1. NH2OH-induced Si-O bond rupture in the Si(OSiH3)F2-OSiH3 cluster model of SiO2 in aqueous media with the reagent's O as the donor atom, 3 further explicit waters, etchant at 1 mol/L, associative path: ωB97M-V/SMD//B3LYP-D4 (remark: this method missed its lab check) Gibbs energy of the third intermediate relative to the separated reactants (adduct, 25 °C) 42.8 kJ/mol, Gibbs energy of the fourth intermediate relative to the separated reactants (adduct, 25 °C) 40.6 kJ/mol, Gibbs energy of the fourth transition state relative to the separated reactants (Si-O breaks, 25 °C) 43.4 kJ/mol, Gibbs energy of the product complex relative to the separated reactants (25 °C) 16.1 kJ/mol
2. the aqueous cleavage of the Si-O bond of Si(OSiH3)2(NH2)-OSiH3 (a cluster model of silicon oxynitride) by H3PO4, 3 further explicit waters, etchant at 1 mol/L, associative path: PBE0-D3(BJ)/SMD//B3LYP-D4 (remark: this method missed its lab check) Gibbs energy of the third intermediate relative to the separated reactants (adduct, 25 °C) 19.7 kJ/mol, Gibbs energy of the fourth intermediate relative to the separated reactants (adduct, 25 °C) 20.6 kJ/mol, Gibbs energy of the fourth transition state relative to the separated reactants (Si-O breaks, 25 °C) 31.2 kJ/mol, Gibbs energy of the product complex relative to the separated reactants (25 °C) -5.4 kJ/mol
3. aqueous Si-N acid hydrolysis of Si(NH2)2(OH)-NHSiH3 (SiN cluster model) with H3O⁺, 3 further explicit waters, etchant at 1 mol/L, associative path: ωB97M-V/C-PCM//B3LYP-D4 (remark: this method missed its lab check) Gibbs energy of the third intermediate relative to the separated reactants (adduct, 25 °C) -28.8 kJ/mol, Gibbs energy of the fourth transition state relative to the separated reactants (2 H transfers, 25 °C) -9.1 kJ/mol, Gibbs energy of the fourth intermediate relative to the separated reactants (adduct, 25 °C) -78.1 kJ/mol, Gibbs energy of the fifth transition state relative to the separated reactants (Si-N breaks, 25 °C) -51.3 kJ/mol, Gibbs energy of the product complex relative to the separated reactants (25 °C) -106.3 kJ/mol
4. aqueous cleavage of the Si-O bond of SiF3-OB(OH)3⁻ (a cluster model of borosilicate glass) by F⁻, 3 further explicit waters, etchant at 1 mol/L, associative path: r²SCAN-D4/SMD//B3LYP-D4 (remark: this method missed its lab check; continuum solvation is poor at so high a charge) Gibbs energy of the third intermediate relative to the separated reactants (adduct, 25 °C) -6.4 kJ/mol, Gibbs energy of the fourth transition state relative to the separated reactants (Si-O breaks, 25 °C) 20.0 kJ/mol, Gibbs energy of the product complex relative to the separated reactants (25 °C) -6.7 kJ/mol
5. cleavage of the Zr–O bond by aqueous H2PO4⁻ in the Zr(OH)3-OZr(OH)3 cluster model of ZrO2, 3 further explicit waters, etchant at 1 mol/L, a path on which the metal first binds the new group: ωB97M-V/SMD//B3LYP-D4 (remark: this method missed its lab check; includes the metal's uptake of water; the metal may hold too few waters; forms with a further bridge, which can be much lower, were left out) Gibbs energy of the third intermediate relative to the separated reactants (with the bond whole and a new group other than water on the metal, 25 °C) -129.6 kJ/mol, Gibbs energy of the fourth transition state relative to the separated reactants (Zr-O breaks, 25 °C) -75.7 kJ/mol, Gibbs energy of the product complex relative to the separated reactants (25 °C) -79.8 kJ/mol
6. aqueous-phase oxidation of Ge(OH)3-SiH3 (a model cluster for SiGe) with H2O2 at the Ge-Si bond, 3 further explicit waters, etchant at 1 mol/L, multistep oxidation: ωB97M-V/C-PCM//B3LYP-D4 (remark: this method missed its lab check) Gibbs energy of the third intermediate relative to the separated reactants (with the bond broken and nothing in its place, 25 °C) 10.6 kJ/mol, Gibbs energy of the fourth intermediate relative to the separated reactants (with the bond broken and nothing in its place, 25 °C) -35.2 kJ/mol, Gibbs energy of the fifth transition state relative to the separated reactants (Ge-O forms, O-O breaks and H transfer, 25 °C) 68.5 kJ/mol, Gibbs energy of the product complex relative to the separated reactants (25 °C) -431.9 kJ/mol
7. Si-O bond breaking by HF(aq) plus H3O⁺(aq) in SiO2 modeled as a SiF3-OSi(OH)3 cluster, 3 further explicit waters, etchant at 1 mol/L, its parts already together, associative path: r²SCAN-D4/SMD//B3LYP-D4 (remark: this method missed its lab check) Gibbs energy of the third intermediate relative to the separated reactants (adduct, 25 °C) 20.8 kJ/mol, Gibbs energy of the fourth transition state relative to the separated reactants (Si-O breaks, 25 °C) 39.2 kJ/mol, Gibbs energy of the product complex relative to the separated reactants (25 °C) 21.6 kJ/mol
8. cleavage of the Ti–O bond by aqueous H2PO4⁻ in the Ti(OH)3-OTi(OH)3 cluster model of TiO2, 3 further explicit waters, etchant at 1 mol/L, a path on which the metal first binds the new group: ωB97M-V/C-PCM//B3LYP-D4 (remark: this method missed its lab check; includes the metal's uptake of water; the metal may hold too few waters; forms with a further bridge, which can be much lower, were left out) Gibbs energy of the third intermediate relative to the separated reactants (with the bond whole and a new group other than water on the metal, 25 °C) -31.0 kJ/mol, Gibbs energy of the fourth transition state relative to the separated reactants (Ti-O breaks, 25 °C) -0.1 kJ/mol, Gibbs energy of the fourth intermediate relative to the separated reactants (with the bond whole and a new group other than water on the metal, 25 °C) -4.7 kJ/mol, Gibbs energy of the fifth transition state relative to the separated reactants (Ti-O breaks, 25 °C) -1.2 kJ/mol, Gibbs energy of the product complex relative to the separated reactants (25 °C) -1.4 kJ/mol
9. Si–N bond cleavage by aqueous HF2⁻ in the silicon nitride cluster model Si(NH2)2F-NHSiH3, 2 further explicit waters, etchant at 1 mol/L, associative path: r²SCAN-D4/SMD//B3LYP-D4 (remark: this method missed its lab check) Gibbs energy of the third intermediate relative to the separated reactants (adduct, 25 °C) -25.0 kJ/mol, Gibbs energy of the fourth intermediate relative to the separated reactants (adduct, 25 °C) 1.6 kJ/mol, Gibbs energy of the fifth transition state relative to the separated reactants (H transfer, 25 °C) 6.2 kJ/mol, Gibbs energy of the fifth intermediate relative to the separated reactants (adduct, 25 °C) 10.4 kJ/mol, Gibbs energy of the sixth transition state relative to the separated reactants (Si-N breaks, 25 °C) 12.0 kJ/mol, Gibbs energy of the product complex relative to the separated reactants (25 °C) -55.0 kJ/mol
10. Si–N bond-breaking reaction between HF and Si(NH2)2F-NHSiH3 (silicon nitride in the cluster approximation) under aqueous conditions, 4 further explicit waters, etchant at 1 mol/L, associative path: r²SCAN-D4/SMD//B3LYP-D4 (remark: this method missed its lab check) Gibbs energy of the third intermediate relative to the separated reactants (adduct, 25 °C) -82.7 kJ/mol, Gibbs energy of the fourth intermediate relative to the separated reactants (adduct, 25 °C) -51.8 kJ/mol, Gibbs energy of the fifth intermediate relative to the separated reactants (adduct, 25 °C) -54.6 kJ/mol, Gibbs energy of the sixth transition state relative to the separated reactants (Si-N breaks, 25 °C) -45.0 kJ/mol, Gibbs energy of the product complex relative to the separated reactants (25 °C) -81.2 kJ/mol
11. cleavage of the Ge–O bond by NH3 in water for the Ge(OH)3-OSiH3 cluster model of oxidized SiGe, 3 further explicit waters, etchant at 1 mol/L, associative path: r²SCAN-D4/SMD//B3LYP-D4 (remark: this method missed its lab check) Gibbs energy of the third intermediate relative to the separated reactants (adduct, 25 °C) 41.7 kJ/mol, Gibbs energy of the product complex relative to the separated reactants (25 °C) 11.2 kJ/mol
12. aqueous-phase oxidation of In(OH)2(H2O)-PH2 (a cluster representing InP) at the In-P bond by the HO2⁻ ion, 3 further explicit waters, etchant at 1 mol/L, multistep oxidation: LC-ωPBE-D3(BJ)/SMD//B3LYP-D4 (remark: this method missed its lab check; includes the metal's uptake of water; the metal may hold too few waters) Gibbs energy of the third intermediate relative to the separated reactants (with the bond whole and a new group other than water on the metal after the oxidant has split, 25 °C) -327.7 kJ/mol, Gibbs energy of the fourth transition state relative to the separated reactants (In-P breaks, 25 °C) -320.8 kJ/mol, Gibbs energy of the product complex relative to the separated reactants (25 °C) -344.5 kJ/mol
13. Si-N hydrolysis reaction, assisted by H2PO4⁻, in aqueous etching of silicon nitride (modeled as a Si(NH2)3-NHSiH3 cluster), 3 further explicit waters, etchant at 1 mol/L, associative path: ωB97M-V/C-PCM//B3LYP-D4 (remark: this method missed its lab check) Gibbs energy of the third intermediate relative to the separated reactants (adduct, 25 °C) 6.1 kJ/mol, Gibbs energy of the fourth transition state relative to the separated reactants (Si-N breaks, 25 °C) 13.5 kJ/mol, Gibbs energy of the product complex relative to the separated reactants (25 °C) -1.2 kJ/mol
14. the aqueous cleavage of the Hf-N bond of Hf(NH2)3-NHHf(NH2)3 (a cluster model of a nitrogen-rich nitride of Hf) by H3PO4, 3 further explicit waters, etchant at 1 mol/L, a path on which the metal first binds the new group: ωB97M-V/C-PCM//B3LYP-D4 (remark: this method missed its lab check; includes the metal's uptake of water; the metal may hold too few waters; forms with a further bridge, which can be much lower, were left out) Gibbs energy of the third intermediate relative to the separated reactants (with the bond whole and a new group other than water on the metal, 25 °C) -579.2 kJ/mol, Gibbs energy of the fourth transition state relative to the separated reactants (H transfer, 25 °C) -550.6 kJ/mol, Gibbs energy of the fourth intermediate relative to the separated reactants (with the bond whole and a new group other than water on the metal, 25 °C) -566.1 kJ/mol, Gibbs energy of the fifth transition state relative to the separated reactants (Hf-N breaks, 25 °C) -510.2 kJ/mol, Gibbs energy of the product complex relative to the separated reactants (25 °C) -508.7 kJ/mol
15. Si–N bond-breaking reaction between H3PO4 and Si(NH2)3-N(SiH3)2 (silicon nitride in the cluster approximation) under aqueous conditions, 3 further explicit waters, etchant at 1 mol/L, associative path: LC-ωPBE-D3(BJ)/SMD//B3LYP-D4 (remark: this method missed its lab check) Gibbs energy of the third intermediate relative to the separated reactants (adduct, 25 °C) -37.2 kJ/mol, Gibbs energy of the fourth transition state relative to the separated reactants (Si-O forms and H transfer, 25 °C) -20.1 kJ/mol, Gibbs energy of the fourth intermediate relative to the separated reactants (adduct, 25 °C) -112.0 kJ/mol, Gibbs energy of the fifth transition state relative to the separated reactants (2 H transfers, 25 °C) -46.4 kJ/mol, Gibbs energy of the fifth intermediate relative to the separated reactants (adduct, 25 °C) -61.3 kJ/mol, Gibbs energy of the sixth transition state relative to the separated reactants (Si-N breaks, 25 °C) -45.8 kJ/mol
16. aqueous cleavage of the Si-O bond of SiF3-OSi(CH3)3 (a cluster model of a silylated oxide or low-k film) by acid hydrolysis with H3O⁺, 3 further explicit waters, etchant at 1 mol/L, associative path: PBE0-D3(BJ)/SMD//B3LYP-D4 (remark: this method missed its lab check; a structure keeps a stray imaginary mode) Gibbs energy of the third intermediate relative to the separated reactants (adduct, 25 °C) 54.3 kJ/mol
17. the aqueous cleavage of the Si-N bond of Si(OH)3-NHSiH3 (a cluster model of silicon nitride) by HO2⁻ (keeping its O-O bond), 3 further explicit waters, etchant at 1 mol/L, associative path: PBE0-D3(BJ)/SMD//B3LYP-D4 (remark: this method missed its lab check) Gibbs energy of the third intermediate relative to the separated reactants (adduct, 25 °C) 22.3 kJ/mol, Gibbs energy of the product complex relative to the separated reactants (25 °C) -26.5 kJ/mol
18. the aqueous cleavage of the Si-N bond of Si(NH2)2(OH)-NHSiH3 (a cluster model of silicon nitride) by two HF, 3 further explicit waters, etchant at 1 mol/L, its parts already together, associative path: r²SCAN-D4/SMD//B3LYP-D4 (remark: this method missed its lab check) Gibbs energy of the third intermediate relative to the separated reactants (adduct, 25 °C) -108.9 kJ/mol, Gibbs energy of the fourth intermediate relative to the separated reactants (adduct, 25 °C) -74.2 kJ/mol, Gibbs energy of the fifth transition state relative to the separated reactants (H transfer, 25 °C) -70.0 kJ/mol, Gibbs energy of the fifth intermediate relative to the separated reactants (adduct, 25 °C) -69.0 kJ/mol, Gibbs energy of the sixth transition state relative to the separated reactants (Si-N breaks, 25 °C) -58.5 kJ/mol, Gibbs energy of the product complex relative to the separated reactants (25 °C) -137.3 kJ/mol
19. Ge-O bond breaking by F⁻(aq) in GeO2 modeled as a GeCl(OH)2-OGeH3 cluster, 3 further explicit waters, etchant at 1 mol/L, associative path: LC-ωPBE-D3(BJ)/SMD//B3LYP-D4 (remark: this method missed its lab check) Gibbs energy of the third intermediate relative to the separated reactants (adduct, 25 °C) 30.9 kJ/mol, Gibbs energy of the fourth transition state relative to the separated reactants (Ge-O breaks, 25 °C) 42.5 kJ/mol, Gibbs energy of the product complex relative to the separated reactants (25 °C) 4.4 kJ/mol
20. the aqueous cleavage of the Al-O bond of Al(OH)2(H2O)-OSi(OH)3 (a cluster model of a silicate of Al) by HF2⁻ with NH4⁺, 3 further explicit waters, etchant at 1 mol/L, its parts already together, a path on which the metal first binds the new group: ωB97M-V/SMD//B3LYP-D4 (remark: this method missed its lab check; includes the metal's uptake of water; the metal may hold too few waters; forms with a further bridge, which can be much lower, were left out) Gibbs energy of the third intermediate relative to the separated reactants (with the bond whole and a new group other than water on the metal, 25 °C) -46.4 kJ/mol, Gibbs energy of the product complex relative to the separated reactants (25 °C) -56.3 kJ/mol
21. reaction in which aqueous H2O2 retains its O–O bond while splitting the Ge–N bond of a Ge(OH)3-NH2 cluster mimicking an oxidized germanium nitride surface, 3 further explicit waters, etchant at 1 mol/L, associative path: PBE0-D3(BJ)/SMD//B3LYP-D4 (remark: this method missed its lab check) Gibbs energy of the third intermediate relative to the separated reactants (adduct, 25 °C) 16.7 kJ/mol, Gibbs energy of the fourth transition state relative to the separated reactants (Ge-O breaks, 25 °C) 23.2 kJ/mol, Gibbs energy of the fourth intermediate relative to the separated reactants (adduct, 25 °C) -18.5 kJ/mol, Gibbs energy of the fifth transition state relative to the separated reactants (Ge-N breaks, 25 °C) 20.3 kJ/mol, Gibbs energy of the product complex relative to the separated reactants (25 °C) -8.3 kJ/mol
22. H3PO4-induced Si–N scission of Si(OSiH3)(NH2)2-NHSiH3 (SiON cluster model) in water, 3 further explicit waters, etchant at 1 mol/L, associative path: r²SCAN-D4/SMD//B3LYP-D4 (remark: this method missed its lab check) Gibbs energy of the third intermediate relative to the separated reactants (adduct, 25 °C) -45.2 kJ/mol, Gibbs energy of the fourth transition state relative to the separated reactants (H transfer, 25 °C) -25.2 kJ/mol, Gibbs energy of the fourth intermediate relative to the separated reactants (adduct, 25 °C) -59.8 kJ/mol, Gibbs energy of the fifth transition state relative to the separated reactants (Si-N breaks, 25 °C) -28.1 kJ/mol, Gibbs energy of the product complex relative to the separated reactants (25 °C) -42.4 kJ/mol
23. the aqueous cleavage of the Si-N bond of SiF3-N(SiH3)2 (a cluster model of silicon nitride) by two HF, 3 further explicit waters, etchant at 1 mol/L, its parts already together, associative path: r²SCAN-D4/SMD//B3LYP-D4 (remark: this method missed its lab check) Gibbs energy of the third intermediate relative to the separated reactants (adduct, 25 °C) -23.4 kJ/mol, Gibbs energy of the fourth transition state relative to the separated reactants (Si-N breaks and 2 H transfers, 25 °C) -6.1 kJ/mol, Gibbs energy of the product complex relative to the separated reactants (25 °C) -59.3 kJ/mol
24. Y–O bond rupture upon HF2⁻ attack on the Y-silicate model compound Y(OH)2(H2O)-OSi(OH)3 in aqueous media, 3 further explicit waters, etchant at 1 mol/L, a path on which the metal first binds the new group: LC-ωPBE-D3(BJ)/SMD//B3LYP-D4 (remark: this method missed its lab check; includes the metal's uptake of water; the metal may hold too few waters; forms with a further bridge, which can be much lower, were left out) Gibbs energy of the third intermediate relative to the separated reactants (with the bond whole and a new group other than water on the metal, 25 °C) -88.1 kJ/mol, Gibbs energy of the fourth transition state relative to the separated reactants (Y-O breaks, 25 °C) -61.7 kJ/mol, Gibbs energy of the product complex relative to the separated reactants (25 °C) -66.5 kJ/mol